Calculated properties

1. Rb<sub>4</sub>CuSi<sub>2</sub>O<sub>7</sub> [P-1, #2], (1-21) surface, outermost layer O (out of SiO), subsurface Si (out of SiO) and RbO: r²SCAN sphere-integrated magnetic moment of the topmost copper atoms 0.60 μ_B
2. CoNi<sub>5</sub> [P4/mmm, #123], (100) surface, outermost layer a half layer of CoNi<sub>2</sub>, subsurface 3 Ni: r²SCAN sphere-integrated magnetic moment of the topmost nickel atoms 0.83 μ_B, sphere-integrated magnetic moment of the topmost cobalt atoms 2.06 μ_B
3. Rh<sub>2</sub>MnGa [Fm-3m, #225], (111) surface, outermost layer a half layer of Mn, subsurface Rh: r²SCAN sphere-integrated magnetic moment of the topmost manganese atoms 4.14 μ_B
4. trirutile CuTa<sub>2</sub>O<sub>6</sub>, (110) surface, outermost layer 3 O, subsurface Cu<sub>2</sub>Ta<sub>4</sub>O<sub>6</sub>: r²SCAN sphere-integrated magnetic moment of the topmost copper atoms 0.74 μ_B
5. BiCo<sub>2</sub>BP<sub>2</sub>O<sub>10</sub> [P2<sub>1</sub>/m, #11], (011) surface, outermost layer O, subsurface O, O and P: r2SCAN+U sphere-integrated magnetic moment of the topmost cobalt atoms 2.54 μ_B
6. Co<sub>4</sub>Ga [I4/m, #87], (110) surface, outermost layer a half layer of Ga, subsurface Co: r²SCAN sphere-integrated magnetic moment of the topmost cobalt atoms 2.00 μ_B
7. HfNi<sub>5</sub> [F-43m, #216], (100) surface, outermost layer a half layer of Ni, subsurface 2 Ni: r²SCAN sphere-integrated magnetic moment of the topmost nickel atoms 0.71 μ_B
8. Ti<sub>3</sub>Te<sub>5</sub> [P-1, #2], (01-1) surface, outermost layer a half layer of Ti, subsurface 5 Te, Ti and 3 Ti: r2SCAN+rVV10 sphere-integrated magnetic moment of the topmost titanium atoms 0.95 μ_B